Computed values

| Compound | System | Functional | Remark | Result |
|---|---|---|---|---|
| noncentrosymmetric orthorhombic Pca2₁ polymorph of HfO2 | (001) film, biaxial strain ε = +2%, uniform switching, oxygen passing through the cation planes via the Pbcm structure | HSE06 on r2SCAN+rVV10 geometries | - | calculated E_gap (at the transition state) 5.68 eV |
| tetragonal (P42/nmc) HfO2 with Ba on 3.12% of the cation sites and compensating vacancies on 1.56% of the O sites | clamped to the polar phase's (001) plane at -2% biaxial strain, in its own lowest orientation, one quasi-random Hf31BaO63 cell | HSE06 on r2SCAN+rVV10 geometries | not checked against measurements; the tetragonal cell is distorted, and is tetragonal only on average | calculated E_gap (counting any defect levels) 5.82 eV |
| 180° ferroelectric domain wall parallel to (010) in the polar orthorhombic (Pca2_1) phase of ZrO2 | with the tetragonal pattern reversed and the polar layers in register, which is locally Pbca, strained across the polar axis by 0% along a and -1.5% along b | HSE06 on r2SCAN+rVV10 geometries | not checked against measurements | calculated E_gap (of a single domain, on the supercell's k-mesh) 5.50 eV; calculated E_gap (with the walls, on the supercell's k-mesh) 5.45 eV; valence band maximum referenced to the monodomain VBM 0.00 eV; ΔEc relative to a single domain -0.05 eV |
| 5-layer WSe2 with AbA CaC AcA CbC BcB stacking | site letters run upward through the stack, cations lowercase and anions uppercase | optB86b-vdW | not checked against measurements | calculated E_gap 1.06 eV |
| t-HfO2:Ca (P42/nmc) with 3.12% Ca on the cation sublattice and 1.56% charge-compensating V_O on the O sublattice | epitaxially strained to the (111) plane of the polar phase at -3% biaxial strain, in its own lowest-energy orientation, single Hf31CaO63 SQS | HSE06 on r2SCAN+rVV10 geometries | not checked against measurements; the tetragonal cell is distorted, and is tetragonal only on average | calculated E_gap (counting any defect levels) 5.55 eV |
| zb-GaN:Y with Y on 4.17% of cation sites | cell and ions relaxed to zero stress, single Ga46Y2N48 SQS cell | r²SCAN | the same calculation in HSE06 missed its lab check | calculated E_gap (counting any defect levels) 2.21 eV |
| 5-layer stack of WS2 in AbA CaC AbA CaC AcA stacking | site letters run upward through the stack, cations lowercase and anions uppercase | optB86b-vdW | not checked against measurements | calculated E_gap 1.10 eV |
| Pca2_1 ZrO2:Ca with 3.12% Ca on the cation sublattice and 1.56% compensating plus 1.56% uncompensated V_O on the O sublattice | no applied stress, one quasirandom Zr31CaO62 supercell, single-domain homogeneous reversal by way of the T phase (P4_2/nmc) | HSE06 on r2SCAN+rVV10 geometries | - | calculated E_gap (at the transition state) 2.29 eV |
| Ca-substituted polar orthorhombic Hf0.5Zr0.5O2 with Ca on 3.12% of cation sites and 1.56% of the O sites vacant to compensate it | (001) film with εxx = εyy = -1% in the film plane, one Zr16Hf15CaO63 SQS supercell, homogeneous reversal via space group Pbcm, O atoms traversing the cation planes | HSE06 on r2SCAN+rVV10 geometries | - | calculated E_gap (at the transition state) 4.78 eV |
| a parallel bilayer of SnSe2 on HfSe2 in AbC BcA stacking | sites lettered from the bottom, anions in capitals, strained to a common lattice | optB86b-vdW | not checked against measurements | calculated E_gap 0.43 eV |
| zinc- and tantalum-codoped wurtzite GaN, with 8.33% and 4.17% of cation sites occupied, respectively | cell and ions relaxed to zero stress, single Ga42Zn4Ta2N48 SQS cell | HSE06 on r2SCAN+rVV10 geometries | this method missed its lab check | calculated E_gap (counting any defect levels) 2.98 eV |
| Gd-substituted polar orthorhombic ZrO2 with Gd on 6.25% of cation sites and 1.56% of the O sites vacant to compensate it | (001) film, εxx = εyy = 0%, single SQS cell (Zr30Gd2O63) | HSE06 on r2SCAN+rVV10 geometries | not checked against measurements; 4f levels left out | calculated E_gap (counting any defect levels) 5.04 eV |
| tetragonal P42/nmc HfO2 co-doped with Al on 6.25% of cation sites and F on 3.12% of anion sites | cell and ions relaxed to zero stress, single Hf30Al2O62F2 SQS cell | HSE06 | not checked against measurements; the tetragonal cell is distorted, and is tetragonal only on average | calculated E_gap (counting any defect levels) 6.11 eV |
| perovskite-type SrTiO3 in which carbon replaces 1 of the titanium atoms in 4 formula units | fully relaxed, space group P1 | LDA | not checked against measurements | calculated E_gap 2.27 eV |
| zinc blende AlN with Si on 6.25% of the cation sites and compensating vacancies on 2.08% of the cation sites | stress-free, one quasi-random Al44Si3N48 cell | HSE06 on r2SCAN+rVV10 geometries | this method missed its lab check | calculated E_gap (counting any defect levels) 2.90 eV |
| antipolar Pbca phase of ZrO2 with 6.25% Si substitution on the cation sublattice | epitaxially strained to the (001) plane of the polar phase at +3% biaxial strain, in its own lowest-energy orientation, single Zr30Si2O64 SQS | HSE06 on r2SCAN+rVV10 geometries | not checked against measurements | calculated E_gap (counting any defect levels) 5.09 eV |
| perovskite SrTiO3 with 3 Ba for Sr in 4 formula units | lowest arrangement found, (001) film at +3% biaxial strain, space group Pmm2 | LDA | not checked against measurements; for one orientation of the dopants | calculated E_gap 2.26 eV |
| Ge-doped rutile TiO2 (1 Ge replacing Ti in 8 formula units) | coherent (110) epitaxy on RuO2, no misfit relaxation, film symmetry Cm | LDA | not checked against measurements; for one orientation of the dopants | calculated E_gap 1.87 eV |
| wurtzite AlN with 50% Sc on the cation sublattice, the Sc atoms occupying only every other basal plane | fully relaxed Al24Sc24N48 supercell | r²SCAN | the same calculation in HSE06 missed its lab check | calculated E_gap (counting any defect levels) 3.61 eV |
| antipolar Pbca phase of Hf0.25Zr0.75O2 with 3.12% Ce substitution on the cation sublattice | cell and ions relaxed to zero stress, single Zr24Hf7CeO64 SQS cell | PBEsol | not checked against measurements | calculated E_gap (counting any defect levels) 2.25 eV |
| B/Y co-doped rocksalt AlN with 12.5% B and 12.5% Y on the cation sites | cell and ions relaxed to zero stress, single Al36B6Y6N48 SQS cell | HSE06 on r2SCAN+rVV10 geometries | this method missed its lab check | calculated E_gap (counting any defect levels) 3.99 eV |
| Ba-doped monoclinic Hf0.5Zr0.5O2 (P21/c) with Ba on 3.12% of cation sites and charge-compensating vacancies on 1.56% of O sites | epitaxially strained to the (001) plane of the polar phase at -2% biaxial strain, in its own lowest-energy orientation, single Zr16Hf15BaO63 SQS | r²SCAN | not checked against measurements | calculated E_gap (counting any defect levels) 4.30 eV |
| ferroelectric HfO2 (space group Pca2_1) doped with aluminum at 12.5% of the cation sites in clusters of neighboring atoms and compensated by vacancies at 3.12% of the oxygen sites | fully relaxed Hf28Al4O62 supercell | HSE06 | not checked against measurements | calculated E_gap (counting any defect levels) 5.59 eV |
| t-HfO2:Mg (P42/nmc) with 6.25% Mg on the cation sublattice and 3.12% charge-compensating V_O on the O sublattice | epitaxially strained to the (001) plane of the polar phase at +2% biaxial strain, in its own lowest-energy orientation, single Hf30Mg2O62 SQS | HSE06 on r2SCAN+rVV10 geometries | not checked against measurements; the tetragonal cell is distorted, and is tetragonal only on average | calculated E_gap (counting any defect levels) 5.92 eV |